According to r²SCAN, GdInTeO₆ (space group P312) has a CBM effective mass of 0.41 m_e.